{"compound": "MgBeH2F2", "space_group": "C2", "method": "DFT-r2SCAN", "highest Gamma-point phonon wavenumber of the calculated cell [1/cm]": 1872}
{"compound": "InBi3Ta4O16", "space_group": "P1", "method": "DFT-PBEsol", "highest Gamma-point phonon wavenumber of the calculated cell [1/cm]": 879.4}
{"compound": "ordered AgAl0.5Ga0.5S1.5Te0.5", "space_group": "P1", "method": "DFT-r2SCAN", "highest Gamma-point phonon wavenumber of the calculated cell [1/cm]": 423.3, "excess enthalpy over a mechanical mixture of C2 Ag2Al2S3Te and C2 Ag2Ga2S3Te [meV atom⁻¹]": 0.899}
{"compound": "Na2YBiTeSe3", "space_group": "Pm", "method": "DFT-r2SCAN", "highest Gamma-point phonon wavenumber of the calculated cell [1/cm]": 192.3, "excess enthalpy over a mechanical mixture of P2/m Na2YBiSe4 and P2/m Na2YBiTe4 [meV atom⁻¹]": 6.855}
{"compound": "MnRu2Sb", "space_group": "R-3m", "method": "CHGNet 0.3.0 (machine-learned potential)", "highest Gamma-point phonon wavenumber of the calculated cell [1/cm]": 105.0}
{"compound": "LiCd2InSe4", "space_group": "I-42m", "method": "DFT-HSE06", "highest Gamma-point phonon wavenumber of the calculated cell [1/cm]": 319.3}
{"compound": "tetragonal ZrO2", "method": "DFT-r2SCAN", "highest Gamma-point phonon wavenumber of the calculated cell [1/cm]": 646.8}
{"compound": "Y3N2", "space_group": "C2/m", "method": "PET-OMat-S (machine-learned potential)", "highest Gamma-point phonon wavenumber of the calculated cell [1/cm]": 445.4}
{"compound": "InGa2BP4", "space_group": "Cm", "method": "DFT-PBEsol", "highest Gamma-point phonon wavenumber of the calculated cell [1/cm]": 682.8}
{"compound": "Ge4Sn3C", "space_group": "Pm", "method": "DFT-r2SCAN", "highest Gamma-point phonon wavenumber of the calculated cell [1/cm]": 516.1}
{"compound": "AlGa2PO7", "space_group": "Cm", "method": "DFT-r2SCAN", "highest Gamma-point phonon wavenumber of the calculated cell [1/cm]": 1164, "excess enthalpy over a mechanical mixture of R3m Al3PO7 and R3m Ga3PO7 [meV atom⁻¹]": 1.638}
{"compound": "Nb2MoCN2", "space_group": "Amm2", "method": "PET-MAD-S 1.6 (machine-learned potential)", "highest Gamma-point phonon wavenumber of the calculated cell [1/cm]": 676.9}
{"compound": "YAuAgGa", "space_group": "Imm2", "method": "PET-OMat-S (machine-learned potential)", "highest Gamma-point phonon wavenumber of the calculated cell [1/cm]": 172.2}
{"compound": "ordered Hf0.75Zr0.25S2", "space_group": "Pm", "method": "rVV10", "highest Gamma-point phonon wavenumber of the calculated cell [1/cm]": 322.1, "excess enthalpy over a mechanical mixture of R-3m HfS2 and R-3m ZrS2 [meV atom⁻¹]": 0.441}
{"compound": "KLi5F6", "space_group": "C2/m", "method": "DFT-PBEsol", "highest Gamma-point phonon wavenumber of the calculated cell [1/cm]": 574.7}
{"compound": "CsRb3Au2HCl", "space_group": "Pm", "method": "DFT-r2SCAN", "highest Gamma-point phonon wavenumber of the calculated cell [1/cm]": 482.0, "excess enthalpy over a mechanical mixture of P2/m Cs4Au2HCl and P2/m Rb4Au2HCl [meV atom⁻¹]": 1.331}